Simulation summary

According to hybrid DFT (HSE06), a defect pair of Si-site B and O-site F in hafnon (hafnium(IV) silicate) (charge -1, spin 1/2, about Cs symmetry, nucleus: F with 2 Hf at 2.06 to 2.18 Å, part of the defect, 2.64 Å from the atom with the most spin) (remark: this charge is never the stable one; in a test radical the isotropic part was over 25% off the all-electron value) has a smallest-magnitude principal value of the ¹⁹F hyperfine tensor of 0.85 MHz, a ¹⁹F principal hyperfine coupling constant (intermediate in magnitude) of -3.75 MHz, a ¹⁹F principal hyperfine coupling constant (largest in magnitude) of -3.94 MHz and a core-polarization contribution to the isotropic ¹⁹F hyperfine constant of 0.17 MHz. At the r²SCAN+rVV10 on rescaled r²SCAN geometries level, P in an interstitial position in OsAl (Pm$\bar{3}$m) (P_PH$_{3}$ = P_H$_{2}$ = 1 bar, solid solution only, compounds not considered) (remark: not checked against measurements) shows a log₁₀ solubility of P (P/host atomic ratio) at 100 °C of -47.1, a log₁₀ solubility of P (P/host atomic ratio) at 400 °C of -25.9 and a log₁₀ solubility of P (P/host atomic ratio) at 800 °C of -16.0. According to DFT-PBEsol, Mg at the W Σ3 (111) symmetric tilt GB with [1$\bar{1}$0] tilt axis (bcc) (one impurity atom per 0.70 nm²) (remark: only its sign in r2SCAN was checked against measurements) has a Rice-Wang ΔW$_{sep}$ per solute, most favorable free-surface site on either side of the fracture (< 0 embrittling) of -1.66 eV. According to DD-PBE0 on HSE06 geometries, a defect pair of Si-site Ga and Cu in an interstitial position in alpha-quartz silicon(IV) oxide (P3$_{2}$21) (charge +1, spin 1/2, about C1 symmetry, nucleus: O with 1 Si at 1.64 Å, 1 Cu at 1.85 Å and 1 Ga at 1.91 Å, 1.85 Å from the atom with the most spin) has an isotropic ¹⁷O hyperfine constant A$_{iso}$ of -34.1 MHz, an axial component of the ¹⁷O hyperfine tensor, (A∥ − A$_{iso}$)/2 of -10.2 MHz, a C$_{Q}$(¹⁷O) of 4.82 MHz and a net spin within the atom's Voronoi cell of 0.050 electrons. According to DFT (r2SCAN), an O atom (bonded to 1 In and 2 Ga at 1.81 to 2.12 Å) in amorphous In-Ga oxide (In:Ga = 1:5) (defect-free, quenched sample 7) (remark: such values missed their lab check; a learned potential made the glass) has a ¹⁷O quadrupolar coupling constant C_Q of 5.08 MHz and a quadrupole asymmetry parameter η of 0.77. According to G0W0@ωB97X-D3(BJ)//ωB97X-D3(BJ), gaseous TaHCl3 (name: trichlorohydridotantalum) (remark: not checked against measurements) has a vertical ionization energy from occupied level 7 (counted from the HOMO, degenerate levels as one) of 13.7 eV, a vertical ionization energy from occupied level 8 (counted from the HOMO, degenerate levels as one) of 14.6 eV, a vertical ionization energy from occupied level 9 (counted from the HOMO, degenerate levels as one) of 25.0 eV and a vertical ionization energy from occupied level 10 (counted from the HOMO, degenerate levels as one) of 25.4 eV. According to HSE06//r²SCAN+rVV10, the reaction HBr(g) → HBr(surface, split or whole) on 11.6 HBr nm⁻² on initially bare hexagonal La$_{2}$O$_{3}$(0001) (cell area 1.20 nm²) (remark: not checked against measurements; a rebuilt layer, which a real surface needn't reach) has an average ΔE of reaction over the coverage range from zero to the present coverage of -2.00 eV and a ΔE$_{r}$ averaged over the coverage interval starting at 7.5 nm⁻² and ending at this coverage of -1.82 eV. According to RPBE, gallium(III) antimonide (GaSb) (F$\bar{4}$3m) (isotropic in-plane tensile strain, (111) orientation, out-of-plane lattice spacing optimized) (remark: not checked against measurements) has a theoretical biaxial strength at the first true-stress peak of 7.01 GPa and an engineering strain at the ideal biaxial strength of 20 %. At the hybrid DFT (HSE06) level, a defect pair of Ga-site Ca and Ga-site Li in monoclinic gallium sesquioxide (charge 0, spin 1/2, on the Ga site with 4 O at a mean 1.84 Å and the Ga site with 6 O at a mean 2.00 Å, about C1 symmetry, nucleus: Ga with 4 O at 1.79 to 2.00 Å, 2.77 Å from the atom with the most spin) (remark: the isotropic part lacks core polarization) shows an A$_{iso}$(⁶⁹Ga) of -27.3 MHz and an anisotropic part (A∥ − a$_{iso}$)/2 of the ⁶⁹Ga hyperfine interaction of 1.43 MHz. According to optB88-vdW//rev-vdW-DF2, the reaction Ru(dmpd)2* + O* → Ru(CH3C(CH)CHC(CH2)CH3)(dmpd)* + OH* on Ru(0001) precovered with 5.0 O per nm² (1.59 nm² cell, dmpd: 2,4-dimethylpentadienyl) (remark: the same calculation in rev-vdW-DF2 missed its lab check on clean surfaces' barriers; the clean surface's cell may differ in width) has a transition-state destabilization relative to the clean surface, both energies referenced to the gas (positive = less stable) of 0.40 eV. According to optB88-vdW//rev-vdW-DF2, the reaction H2* → 2 H* on Si-terminated tetragonal WSi2(112) precovered with 9.6 H per nm² (1.24 nm² cell) (remark: the same calculation in rev-vdW-DF2 missed its lab check on clean surfaces' barriers; the layer rearranges into a higher form than its reference, and a lower one may exist) has a reverse activation energy relative to the separately adsorbed products of 1.29 eV. According to hybrid DFT (HSE06), non-centrosymmetric orthorhombic Pca21 Hf$_{0.5}$Zr$_{0.5}$O$_{2}$ with Se on 6.25% of the anion positions (zero external stress, random alloy modelled by one Hf$_{16}$Zr$_{16}$O$_{60}$Se$_{4}$ SQS) (remark: not checked against measurements) has an average high-frequency dielectric constant ε$_{∞}$ of 5.11. At the DFT (r2SCAN) level, an In atom (bonded to 5 O; to 4 O without the defect; 3.53 Å from the defect) at an O vacancy holding one H (charge +1; as H on metal; the missing O was bonded to 2 In and 1 Zn; nearest metals In at 2.0 Å, Zn at 2.1 Å, In at 2.1 Å, Zn at 2.9 Å and Ga at 3.6 Å) in amorphous InGaZnO_x (In/Ga/Zn molar ratio 2/1/2) (remark: such values missed their lab check, which had only other elements; a learned potential made the glass) shows a quadrupole coupling constant C_Q of ¹¹⁵In of 227 MHz and a quadrupole asymmetry parameter η of 0.70. At the rev-vdW-DF2 level, H2O2 adsorbed on Ir(111) precovered with 1.9 (Cp) per nm² (1.61 nm² cell) (remark: this method missed its lab check on clean surfaces; the layer has a lower arrangement that the search missed; the clean surface's cell may differ in width) shows an adsorption energy difference from the bare surface (positive if weaker) of -0.02 eV. According to r²SCAN-D4//ωB97X-D3(BJ), the dissociation of MgH(NiPr$_{2}$) into Mg(NiPr$_{2}$) and H in the gas phase (remark: not checked against measurements) has a BDE(0 K) of 2.88 eV. According to RPBE//rev-vdW-DF2, H stripping from SiHOC(CH$_{3}$)(CHC(CH$_{3}$)(O))* to SiOC(CH$_{3}$)(CHC(CH$_{3}$)(O))* + H* on ScSi(010) with Sc/Si termination (axes c < a < b) (remark: the barrier may be too low, as DFT didn't follow the whole path) has an activation energy from the adsorbed reactant of 0.81 eV. According to LAK on r²SCAN geometries, a Ga atom (bonded to 4 O; 1.96 Å from the defect) at an O vacancy (charge +2; the missing O was bonded to 2 Ga and 1 Zn; nearest metals Ga at 2.0 Å, Ga at 2.1 Å, Zn at 2.5 Å, Ga at 3.6 Å and Zn at 3.7 Å) in gallium zinc oxide (amorphous, 5 Ga per 1 Zn) (remark: such values missed their lab check; a learned potential made the glass; the sign means little, as η is near 1) has a ⁷¹Ga quadrupole coupling C_Q (eQV_zz/h) of -24.3 MHz. At the r²SCAN molecular dynamics level, the recoil ejection of O from the surface of H-capped Si$_{0.5}$Ge$_{0.5}$(100)-(2×1) surface (one H per dimer atom) to which 6.5 O per nm² have been added (O kicked along the outward surface normal with 11.4 eV, bonded by 1 O-Ge and 1 O-Si bonds, 1.23 Å beneath the topmost atom, 1.22 nm² supercell, T = 0 K, single trajectory) shows a net potential-energy increase ΔE$_{p}$ after 4.67 fs of 1.15 eV, a net potential-energy increase ΔE$_{p}$ after 9.81 fs of 3.63 eV, a net potential-energy increase ΔE$_{p}$ after 14.9 fs of 5.60 eV, a net potential-energy increase ΔE$_{p}$ after 22.41 fs of 7.21 eV, a net potential-energy increase ΔE$_{p}$ after 31.24 fs of 7.89 eV and a net potential-energy increase ΔE$_{p}$ after 44.22 fs of 8.87 eV. At the HSE06 ΔSCF on r²SCAN geometries level, an In atom (neighbours O at 2.03, 2.14, 2.17, 2.21 and 2.61 Å; H at 1.85 Å; nearest metal In at 3.20 Å; 1.85 Å from the defect) at an O vacancy holding two H (charge 0; as two H on metals; the missing O was bonded to 3 Ga; nearest metals Ga at 1.6 Å, Ga at 2.1 Å, Ga at 2.4 Å, In at 3.3 Å and Ga at 3.4 Å) in indium gallium oxide (amorphous, 1 In per 1 Ga) (remark: not checked against measurements; a learned potential made the glass; includes a lasting rearrangement of the glass) shows an indium 3d core-level binding energy minus its mean value in the film without defects of -0.35 eV. At the DFT (r2SCAN) level, a Zn atom (bonded to 4 O; 2.69 Å from the defect) at interstitial H (charge +1; as a hydroxyl; nearest metals Ga at 2.4 Å, Zn at 2.6 Å, Zn at 2.6 Å, Ga at 2.6 Å and Zn at 2.7 Å) in gallium zinc oxide (amorphous, 1 Ga per 1 Zn) (remark: such values missed their lab check; a learned potential made the glass) shows a ⁶⁷Zn quadrupole coupling C_Q (eQV_zz/h) of -13.3 MHz and a quadrupole asymmetry parameter η of 0.51. At the PBEsol on HSE06 geometries level, a defect pair of O-site F and Hf-site In in monoclinic hafnium(IV) oxide (P2$_{1}$/c) (charge -1, spin 1/2, on the O site with 3 Hf at a mean 2.08 Å, about C1 symmetry, nucleus: In with 6 O at 2.16 to 2.41 Å and 1 F at 2.28 Å, part of the defect and with the most spin) (remark: this charge is never the stable one; the sign means little, as η is near 1) shows a ¹¹⁵In nuclear quadrupole coupling constant of -93.5 MHz. According to RPBE//rev-vdW-DF2, the reaction CHC* → CH* + C* on Si-terminated HfSi(210) (axes b < c < a) (remark: not checked against measurements; the surface itself rearranges) has a ΔE$_{r}$ (each adsorbed species calculated separately) of 0.42 eV. According to RPBE on rescaled rev-vdW-DF2 geometries, S_Ti defect at a depth of 4.5 Å in Si-terminated C49-TiSi$_{2}$(021) (cell axes a < c < b, S moves off the lattice site on relaxation) (remark: the same calculation in rev-vdW-DF2 missed its lab check on pure metals; the real surface would probably be partly covered by its own adatoms; metastable, as a structure with a displaced host atom lies lower) has a formation energy of substitutional S on the Ti site relative to H$_{2}$S(g) − H$_{2}$(g) and Ti(s) of 4.23 eV. According to r²SCAN with HSE06 band edges, Cr in an interstitial position in ζ-diniobium pentoxide (remark: a lower state may be missing; an unsure finite-size correction; such peaks were too low in GaN) has a peak emission energy E$_{em}$ for electron capture at charge +4 (if radiative) of 1.33 eV.